nitratine (NaNO₃) [R3̄c] by r²SCAN → mean electron mass 2.46 m_e
LaYTaNbO₈ [P2], +0.75% biaxial strain parallel to (001) by GGA-PBEsol → mean electron mass 2.45 m_e
Pb4Zr2Sb2O13 [Imm2], at 6 GPa by r²SCAN → mean electron mass 0.35 m_e
cubic spinel CdIn₂O₄ by GGA-PBEsol → mean electron mass 0.16 m_e
YFeO3 [R-3] by GGA-PBE (remark: doubtful) → mean electron mass 2.08 m_e
HgZnS2 [P3m1], +2% biaxial strain in the (11-20) plane, other dimensions held by GGA-PBEsol (remark: doubtful: the gap is so narrow that the bands may be inverted) → mean electron mass 0.05 m_e
MgGeNP [P3m1], uniaxial strain ε = +1% along [112̄0] by GGA-PBEsol → mean electron mass 0.29 m_e
KBiZr₂O₆ [P4/mmm] by mBJ → mean electron mass 0.61 m_e
KCl [Fm3̄m], under 3 GPa pressure by r²SCAN+D3(BJ) → mean electron mass 0.43 m_e; vs experiment: KCl (Fm-3m) at ambient pressure: electron mass 0.922 m_e (polaron mass, cyclotron resonance)
K₃TaNb₂O₉ [Amm2], +4.5% biaxial strain parallel to (100) by r²SCAN → mean electron mass 0.68 m_e
Cd₃Mg₄O₇ [Imm2] by r²SCAN → mean electron mass 0.28 m_e
ZrSi₂O₆ [C222] by GGA-PBE → mean electron mass 0.64 m_e
Mg6ZnS7 [R-3m] by PW91 → mean electron mass 0.39 m_e
ordered Hf₀.₇₅Zr₀.₂₅O₂ [Pmm2] by GGA-PBE → mean electron mass 0.86 m_e
GeSiP2 [P3m1] by GLLB-SC (remark: doubtful) → mean electron mass 0.39 m_e
AlPb₂NbO₆ [Pmm2], lattice parameters set to ScPb₂NbO₆ values by GGA-PBEsol (remark: doubtful) → mean electron mass 1.32 m_e
InGa₃Al₂N₆ [P3m1] by GGA-PBEsol → mean electron mass 0.20 m_e
HfPtS2Se2, sheet, +0.8% biaxial strain in its plane by r²SCAN → mean electron mass 0.39 m_e
15R-ZnS [R3m], uniaxial strain ε = -3.6% along [112̄0] by GGA-PBEsol → mean electron mass 0.17 m_e; vs experiment: unstrained ZnS (hexagonal (C6v)): electron mass 0.28 m_e (single crystal)
CuGaSi₂O₆ [C2/c], lattice parameters set to CuAlSi₂O₆ values by GGA-PBE → mean electron mass 0.63 m_e
Al₃As₂Sb [Cm], +3% biaxial strain parallel to (001) by GLLB-SC → mean electron mass 0.38 m_e
beta-tridymite SiO2 [P63/mmc], +1% biaxial strain in the (0001) plane by GGA-PBEsol → mean electron mass 0.58 m_e; vs experiment: SiO2 (amorphous): electron mass 0.5 m_e (film, tunnelling effective mass, thermally grown thin oxide, Fowler-Nordheim tunnelling)
WSe₃ [P4/ncc], under biaxial strain of -1.5% in the (001) plane, other dimensions fixed by GFN1-xTB (tight binding) (remark: doubtful: it relaxed to a cell whose proportions differ from the given one's by over 8%) → mean electron mass 0.73 m_e
Sc2AlGaO6 [R3], +1.2% biaxial strain in the (0001) plane by GGA-PBE → mean electron mass 0.61 m_e
ScCu2InO4 [C2/m], +3% biaxial strain in the (010) plane by r²SCAN → mean electron mass 0.51 m_e
C40 CrSi₂, uniaxial strain ε = +2.4% along [0001] by GGA-PBE → mean electron mass 0.84 m_e; vs experiment: unstrained CrSi2 (C40, P6222): electron mass 12 m_e (density-of-states)
tetragonal rutile SnO₂ by WC → mean electron mass 0.16 m_e; vs experiment: electron mass 0.3 m_e (density-of-states)
B2S2Te [I41md], at 3 GPa by GGA-PBE → mean electron mass 1.07 m_e
BiPO4 [Cmcm] by GGA-PBEsol → mean electron mass 0.53 m_e
Li₂TaVO₆ [P4/m] by GGA-PBE (remark: doubtful) → mean electron mass 0.56 m_e
Cu₄In₃ScO₈ [P2/m], lattice parameters set to Cu₄In₃GaO₈ values by LDA → mean electron mass 0.48 m_e
ordered Cd₀.₂₅Zn₀.₇₅Te [Cm], -0.75% biaxial strain parallel to (001) by RPBE → mean electron mass 0.08 m_e